DFT results

glassy ZrHfBaOx (Zr:Hf:Ba = 74:20:6) was studied in r2SCAN with HSE06's shift (remark: a learned potential made the glass), where its calculated Tauc gap equals 5.182 eV and its refractive index at 633 nm equals 2.127. Within r2SCAN with HSE06's shift, glassy titanium germanium oxide (Ge/(Ti+Ge) = 0.36) (remark: a learned potential made the glass) is found to have a calculated Tauc gap of 4.269 eV and a refractive index at 633 nm of 2.126. Within r2SCAN with HSE06's shift, amorphous La17Ta13Bi12Te58 oxide (remark: a learned potential made the glass) is found to have a calculated Tauc gap of 3.832 eV and a refractive index at 633 nm of 2.154. Within r2SCAN with HSE06's shift, glassy Si-Ca-O-N (cation ratio Si:Ca = 51:49, N/(N+O) = 0.39) (remark: a learned potential made the glass) is found to have a calculated Tauc gap of 4.718 eV and a refractive index at 633 nm of 1.836. Within r2SCAN with HSE06's shift, glassy Hf-Si-Y-O-N (cation ratio Hf:Si:Y = 80:12:8, N/(N+O) = 0.34) (remark: a learned potential made the glass) is found to have a calculated Tauc gap of 3.526 eV and a refractive index at 633 nm of 2.269. amorphous Hf53Ta30Ti17 oxide was studied in r2SCAN with HSE06's shift (remark: a learned potential made the glass), where its calculated Tauc gap equals 4.445 eV and its refractive index at 633 nm equals 2.158. glassy SiBSrOx (Si:B:Sr = 52:36:12) was studied in r2SCAN with HSE06's shift (remark: a learned potential made the glass), where its calculated Tauc gap equals 7.096 eV and its refractive index at 633 nm equals 1.514. Within r2SCAN with HSE06's shift, glassy AlBTiOx (Al:B:Ti = 72:20:8) (remark: a learned potential made the glass) is found to have a calculated Tauc gap of 4.235 eV and a refractive index at 633 nm of 1.702. Within r2SCAN with HSE06's shift, glassy Ge–Si–Te (11 at.% Ge, 29 at.% Si and 60 at.% Te) (remark: a learned potential made the glass; this method failed a lab check: Tauc gap, between like materials) is found to have a calculated Tauc gap of 1.102 eV. Within r2SCAN with HSE06's shift, glassy HfNbYLaOx (Hf:Nb:Y:La = 58:20:12:10) (remark: a learned potential made the glass) is found to have a calculated Tauc gap of 4.354 eV and a refractive index at 633 nm of 2.123. glassy NbZrLaOx (Nb:Zr:La = 74:21:5) was studied in r2SCAN with HSE06's shift (remark: a learned potential made the glass), where its calculated Tauc gap equals 4.309 eV and its refractive index at 633 nm equals 2.142. Within r2SCAN with HSE06's shift, glassy Al-Si-Hf-O-N (cation ratio Al:Si:Hf = 61:30:9, N/(N+O) = 0.49) (remark: a learned potential made the glass) is found to have a calculated Tauc gap of 4.018 eV and a refractive index at 633 nm of 1.913.